Q: What does r²SCAN give for Al3Ga2NiHf3 (space group P-62m)?
A: The absolute value of the nuclear quadrupole coupling constant of nickel is 7.31 MHz, the max. NQR freq. (Ni) is 3.66 MHz, the principal component of the electric field gradient at the gallium site is -4.85 ×10²¹ V/m², the electric field gradient asymmetry η at the gallium nucleus is 0.00, the absolute value of the nuclear quadrupole coupling constant of gallium is 20.1 MHz and the max. NQR freq. (Ga) is 10.0 MHz.

Q: What does r²SCAN give for RuVNbTa (space group P4mm)?
A: The absolute value of the nuclear quadrupole coupling constant of niobium is 3.77 MHz, the max. NQR freq. (Nb) is 0.629 MHz, the principal component of the electric field gradient at the vanadium site is 3.76 ×10²¹ V/m², the electric field gradient asymmetry η at the vanadium nucleus is 0.00, the absolute value of the nuclear quadrupole coupling constant of vanadium is 4.73 MHz and the max. NQR freq. (V) is 1.01 MHz.

Q: What does r²SCAN give for Mg2Ni5AlB2 (space group P4/mbm)?
A: The absolute value of the nuclear quadrupole coupling constant of aluminum is 1.65 MHz, the max. NQR freq. (Al) is 0.495 MHz, the principal component of the electric field gradient at the boron site is -0.48 ×10²¹ V/m², the electric field gradient asymmetry η at the boron nucleus is 0.53, the absolute value of the nuclear quadrupole coupling constant of boron is 0.474 MHz and the max. NQR freq. (B) is 0.248 MHz.

Task: estimate the r²SCAN result for In3PdCa3Ge2 (space group P-62m).
Answer: absolute value of the nuclear quadrupole coupling constant of palladium 65.5 MHz, max. NQR freq. (Pd) 19.6 MHz, principal component of the electric field gradient at the indium site -9.27 ×10²¹ V/m², electric field gradient asymmetry η at the indium nucleus 0.32, absolute value of the nuclear quadrupole coupling constant of indium 173 MHz and max. NQR freq. (In) 28.6 MHz

Task: estimate the r2SCAN+U result for CoNiP2O7 (space group C2).
Answer: absolute value of the nuclear quadrupole coupling constant of cobalt 91.0 MHz, max. NQR freq. (Co) 19.5 MHz, principal component of the electric field gradient at the phosphorus site 6.44 ×10²¹ V/m² and electric field gradient asymmetry η at the phosphorus nucleus 0.03

Task: estimate the r2SCAN+rVV10 result for C20H13IO2S (space group P-1).
Answer: absolute value of the nuclear quadrupole coupling constant of iodine 1823 MHz and max. NQR freq. (I) 547 MHz

Task: estimate the r²SCAN result for TaInMg2O6 (space group R3).
Answer: absolute value of the nuclear quadrupole coupling constant of tantalum 674 MHz and max. NQR freq. (Ta) 144 MHz

Q: What does r²SCAN give for SrMnNiP2 (space group I-4m2)?
A: The absolute value of the nuclear quadrupole coupling constant of manganese is 28.5 MHz, the max. NQR freq. (Mn) is 8.56 MHz, the principal component of the electric field gradient at the nickel site is 2.09 ×10²¹ V/m², the electric field gradient asymmetry η at the nickel nucleus is 0.00, the absolute value of the nuclear quadrupole coupling constant of nickel is 8.20 MHz and the max. NQR freq. (Ni) is 4.10 MHz.

Task: estimate the r2SCAN+rVV10 result for C12H11Cl2HgNOS (space group P-1).
Answer: absolute value of the nuclear quadrupole coupling constant of oxygen 15.6 MHz, max. NQR freq. (O) 4.50 MHz, principal component of the electric field gradient at the sulfur site -20.5 ×10²¹ V/m², electric field gradient asymmetry η at the sulfur nucleus 0.85, absolute value of the nuclear quadrupole coupling constant of sulfur 34.4 MHz and max. NQR freq. (S) 19.2 MHz

Task: estimate the r²SCAN result for La2NF (space group R-3m).
Answer: absolute value of the nuclear quadrupole coupling constant of nitrogen 0.182 MHz, max. NQR freq. (N) 0.137 MHz and principal component of the electric field gradient at the fluorine site -0.03 ×10²¹ V/m²

Task: estimate the r2SCAN+rVV10 result for Cs2Rb3InBr6 (space group C2/m).
Answer: absolute value of the nuclear quadrupole coupling constant of indium 12.9 MHz and max. NQR freq. (In) 2.01 MHz

Q: What does r²SCAN give for LaNi2Ga (space group R-3m)?
A: The absolute value of the nuclear quadrupole coupling constant of nickel is 22.0 MHz, the max. NQR freq. (Ni) is 11.0 MHz, the principal component of the electric field gradient at the gallium site is 11.3 ×10²¹ V/m², the electric field gradient asymmetry η at the gallium nucleus is 0.00, the absolute value of the nuclear quadrupole coupling constant of gallium is 46.8 MHz and the max. NQR freq. (Ga) is 23.4 MHz.

Task: estimate the r²SCAN result for Ni3Zn2As (space group R-3m).
Answer: absolute value of the nuclear quadrupole coupling constant of zinc 12.9 MHz, max. NQR freq. (Zn) 3.88 MHz, principal component of the electric field gradient at the arsenic site -12.0 ×10²¹ V/m², electric field gradient asymmetry η at the arsenic nucleus 0.00, absolute value of the nuclear quadrupole coupling constant of arsenic 90.4 MHz and max. NQR freq. (As) 45.2 MHz

Q: What does r²SCAN give for Sr3HgPtO6 (space group R-3c)?
A: The absolute value of the nuclear quadrupole coupling constant of oxygen is 6.08 MHz and the max. NQR freq. (O) is 1.67 MHz.

Task: estimate the r²SCAN result for ZnPt4La2Sb3 (space group P-4m2).
Answer: absolute value of the nuclear quadrupole coupling constant of zinc 0.938 MHz and max. NQR freq. (Zn) 0.282 MHz

Task: estimate the r²SCAN result for CuPdRu2Sc4 (space group R-3m).
Answer: absolute value of the nuclear quadrupole coupling constant of palladium 7.53 MHz, max. NQR freq. (Pd) 2.26 MHz, principal component of the electric field gradient at the copper site 0.12 ×10²¹ V/m², electric field gradient asymmetry η at the copper nucleus 0.00, absolute value of the nuclear quadrupole coupling constant of copper 0.650 MHz and max. NQR freq. (Cu) 0.325 MHz

Task: estimate the r²SCAN result for CuMg2Ge (space group P21/m).
Answer: absolute value of the nuclear quadrupole coupling constant of germanium 40.1 MHz and max. NQR freq. (Ge) 6.39 MHz

Task: estimate the r2SCAN+U result for Cr2MgCuBa2F14 (space group C2/c).
Answer: absolute value of the nuclear quadrupole coupling constant of copper 121 MHz, max. NQR freq. (Cu) 62.4 MHz, principal component of the electric field gradient at the magnesium site 1.31 ×10²¹ V/m², electric field gradient asymmetry η at the magnesium nucleus 0.48, absolute value of the nuclear quadrupole coupling constant of magnesium 6.32 MHz and max. NQR freq. (Mg) 1.82 MHz

Task: estimate the r²SCAN result for Sr6CaH12 (space group R-3).
Answer: absolute value of the nuclear quadrupole coupling constant of calcium 3.12 MHz and max. NQR freq. (Ca) 0.669 MHz

Task: estimate the r²SCAN result for ZrSc2As2 (space group P4/mbm).
Answer: absolute value of the nuclear quadrupole coupling constant of zirconium 16.3 MHz, max. NQR freq. (Zr) 4.89 MHz, principal component of the electric field gradient at the arsenic site 4.60 ×10²¹ V/m², electric field gradient asymmetry η at the arsenic nucleus 0.64, absolute value of the nuclear quadrupole coupling constant of arsenic 34.6 MHz and max. NQR freq. (As) 18.4 MHz

Task: estimate the r2SCAN+U result for GeMoO4 (space group I41md).
Answer: absolute value of the nuclear quadrupole coupling constant of molybdenum 9.50 MHz and max. NQR freq. (Mo) 2.63 MHz

Q: What does r2SCAN+rVV10 give for MgCaTl2Br6 (space group R-3)?
A: The absolute value of the nuclear quadrupole coupling constant of bromine is 80.1 MHz and the max. NQR freq. (Br) is 40.1 MHz.

Q: What does r²SCAN give for BiGa2Al(BO3)4 (space group C2)?
A: The absolute value of the nuclear quadrupole coupling constant of gallium is 5.79 MHz, the max. NQR freq. (Ga) is 3.10 MHz, the principal component of the electric field gradient at the aluminum site is 0.39 ×10²¹ V/m², the electric field gradient asymmetry η at the aluminum nucleus is 0.09, the absolute value of the nuclear quadrupole coupling constant of aluminum is 1.38 MHz and the max. NQR freq. (Al) is 0.414 MHz.

Q: What does r²SCAN give for ZnIr3La2Sb4 (space group P-4m2)?
A: The absolute value of the nuclear quadrupole coupling constant of zinc is 10.3 MHz and the max. NQR freq. (Zn) is 3.09 MHz.